Within r²SCAN + SOC, CoPt in C2/m is found to have a Co orbital magnetic moment (spin quantization axis along [−0.85 0 1]) of 0.080 Bohr magnetons, a Pt orbital magnetic moment (spin quantization axis along [−0.85 0 1]) of 0.083 Bohr magnetons, a Co orbital magnetic moment (spin quantization axis along [0.38 0 1]) of 0.080 Bohr magnetons and a Pt orbital magnetic moment (spin quantization axis along [0.38 0 1]) of 0.100 Bohr magnetons. LaPtCuAl<sub>5</sub> in Imm2 was studied in r2SCAN, where its principal EFG component V<sub>zz</sub> at the Pt site equals 6.18 ×10²¹ V/m² and its (V<sub>xx</sub> − V<sub>yy</sub>)/V<sub>zz</sub> at the Pt site equals 0.91.